First-principles data

Within r2SCAN meta-GGA, calcium metavanadate [C2/c, #15] (at 300 K) is found to have a τ$_{median}$ of heat carriers along the axis of largest κ of 1.6 ps.

nickel thiocyanate [C2/m, #12] (at 300 K) was studied in r²SCAN+rVV10, where its median relaxation time τ of the heat carriers in the most thermally resistive direction equals 19 ps.

uranyl metaborate [C2/c, #15] (at 300 K) was studied in r²SCAN+rVV10, where its median relaxation time τ of the heat carriers in the most thermally resistive direction equals 4.7 ps.

Within r2SCAN meta-GGA, silver(II) sulfate [P$\bar{1}$, #2] (at 300 K) is found to have a median relaxation time τ of the heat carriers in the most thermally resistive direction of 7.2 ps.

Within r2SCAN meta-GGA, Ba$_{3}$CoC$_{3}$N$_{3}$ [P6$_{3}$/m, #176] (at 300 K) is found to have a median relaxation time τ of the heat carriers in the most thermally resistive direction of 22 ps.

Within r2SCAN meta-GGA, K2Pb(OH)6 [R-3] (at 300 K) is found to have a median lifetime of heat-carrying phonons of 6.2 ps.

Within r²SCAN+rVV10, talc (Mg$_{3}$Si$_{4}$O$_{12}$H$_{2}$) [P$\bar{1}$, #2] (at 300 K) is found to have a median lifetime of heat-carrying phonons of 5.3 ps.